Calculated properties

vdW-DF3-opt2 predicts that HfZrMoZn [P4mm] has an atomic volume of 18.0 Å3/atom. mTASK gives ordered Ga<sub>0.8</sub>Al<sub>0.2</sub>N [I-4] an electron effective mass of 0.21 m_e. SevenNet-l3i5 (machine-learned potential) gives SrAu<sub>2</sub>O<sub>2</sub> [I4<sub>1</sub>/amd] a wavenumber of the lowest-lying optical phonon at the Brillouin zone centre (negative if imaginary) of -88.23 cm-1. WC predicts that TaZrCN [P6<sub>3</sub>mc] has a DOS near E<sub>F</sub> (about ±0.2 eV) of 0.260 states/eV per atom. PBEsol predicts that Ti<sub>4</sub>Zn<sub>3</sub> [P6/mmm] (remark: without LO-TO splitting) has an ω<sub>max</sub>(Γ) of 290 cm-1. r²SCAN+D3(BJ) gives In<sub>3</sub>Ga<sub>5</sub>Se<sub>5</sub>S<sub>3</sub> [P3m1] an a-axis lattice constant of 3.791 Å, a c-axis length of 32.36 Å, a density ρ of 4.881 g/cm^3, an average nearest-neighbor distance of 2.476 Å, a minimum distance from Ga to its nearest neighbors of 2.392 Å and a maximum first-shell Ga–neighbour separation r<sub>max</sub> of 2.608 Å. HSE06 gives Mn3PdC [Pm-3m] (remark: not the ground state) a DOS near E<sub>F</sub> (about ±0.2 eV) of 0.340 states/eV per atom, a spin polarization near the Fermi level of -4.05 % and a largest on-site spin moment of 3.868 Bohr magnetons. HSE06 gives DyRu2P2 [I4/mmm] an atomic volume of 15.3 Å3/atom.